First-principles data

[DFT-r2SCAN] Cr5MnSi2 (P-4m2), neutral Si antisite on the Cr site (Si_Cr) (site 2 of 2), periodic cell with 32 atoms: density of states within about 0.4 eV of the Fermi level = 0.728 states/eV per atom
[EAM (force field)] (10-11) Ag5Al2 surface (R-3m), 7.5 Å slab (remark: doubtful: the cells may differ in a second way, such as a distortion that only some of them made, so their differences needn't come from the stated change): surface energy = 1.0 J/m²
[DFT-PBEsol] ScTiNi4Al2 (P4/mmm), Zr at the Ti position (Zr_Ti), on 1 of 4 sublattice sites: density of states within about 0.4 eV of the Fermi level = 0.676 states/eV per atom
[DFT-HSE06] (010) IrB surface (Pnma), 5.7 Å slab: calculated band gap = 0.0 eV
[r2SCAN+rVV10] Hf3Zr2S9Te (Cm) (remark: doubtful: it includes the strain energy of another functional's geometry): formation energy = -1.8 eV per atom
[DFT-PBEsol] Mg3ScPt12 (P4/mmm), neutral Sc antisite on the Mg site (Sc_Mg) (site 2 of 2), periodic cell with 32 atoms: density of states within about 0.4 eV of the Fermi level = 0.721 states/eV per atom
[r2SCAN+rVV10] (100) Ti2In5 surface (P4/mbm), 14.9 Å slab: surface energy = 1.4 J/m²
[DFT-PBEsol] (110) SnGe2 surface (Imma), film thickness: 9.9 Å, termination: H: surface energy relative to the bulk and H2 molecules = 0.376 J/m²
[DFT-HSE06] (101) CaIr2Zn4 surface (I4/mmm), 4.1 Å slab: work function = 4.4 eV
[DFT-PBEsol] Sc5PtAu4 (P4/mmm): formation energy = -0.9 eV per atom
[DFT-PBEsol] beta-Sr2SiO4 (P21/c), Hf substituting for Sr (8-fold site), 1 in 8 (remark: doubtful: differences from other cells or methods may come from unequal k-meshes, smearings or other settings): largest spin moment on one atom = 0.598 μB
[DFT-HSE06] Ga3Al5P7As (R3m), neutral Ga vacancy (site 2 of 3), 48-atom cell (remark: doubtful: the run may have ended in a false, metastable or unconverged electronic or spin state): calculated widest gap near the Fermi level = 1.159 eV, calculated gap between filled and empty levels = 0.000 eV
[DFT-PBEsol] CdBeZnHgTe4 (I-4): hole mass (harmonic mean over directions) = 0.179 m_e, shear modulus (Hill average) = 21.07 GPa, Young's modulus (Hill average) = 55.15 GPa, elastic constant C11 = 67.50 GPa, elastic constant C12 = 39.58 GPa, elastic constant C13 = 38.71 GPa
[HISS] (11-20) GdCuO2 surface (R-3m), 3.6 Å slab: largest spin moment on one atom = 6.882 μB
[DFT-PBEsol] Ca2PtAl3 (P63/mmc): density of states within about 0.4 eV of the Fermi level = 0.369 states/eV per atom
[optPBE-vdW] Cu9GaAl2 (P4/mmm), Cd at the Al position (Cd_Al), on 1 of 8 sublattice sites: density of states within about 0.4 eV of the Fermi level = 0.283 states/eV per atom